A neutral missing carbon atom (V(C)) (next to 1 Nb and 3 Si) in NbSiC2 (P6_3mc) (32 atoms/cell) was studied in LDA, where its density of states within about 0.4 eV of the Fermi level equals 0.450 states/eV per atom.

A lanthanum-on-thorium substitution (La(Th)) in ThOs2B2 (Fddd) (1 out of 6) was studied in r²SCAN+D3(BJ)-ATM, where its density of states within about 0.4 eV of the Fermi level equals 0.295 states/eV per atom.

A nickel-on-silver substitution (Ni(Ag)) (site 1 of 2) in LiAg3 (I4/mmm) (Ni doping level: 6.67%) was studied in PBE, where its density of states within about 0.4 eV of the Fermi level equals 0.348 states/eV per atom.

Pd2In2Bi (P3m1) was studied in PW91, where its density of states within about 0.4 eV of the Fermi level equals 0.428 states/eV per atom.

A neutral missing carbon atom (V(C)) in Hf2NbCN2 (P3m1) (24 atoms/cell) was studied in PBEsol, where its density of states within about 0.4 eV of the Fermi level equals 0.325 states/eV per atom.

Within r2SCAN, a neutral missing carbon atom (V(C)) in TiMoC2 (R-3m) (28 atoms/cell) is found to have a density of states within about 0.4 eV of the Fermi level of 0.356 states/eV per atom.

Within PBEsol, a neutral missing oxygen atom (V(O)) in CaPd3O4 (Pm-3n) (32 atoms/cell) is found to have a density of states within about 0.4 eV of the Fermi level of 0.279 states/eV per atom.

Within rSCAN, SnSiGe2 (Pmm2) is found to have a density of states within about 0.4 eV of the Fermi level of 0.031 states/eV per atom.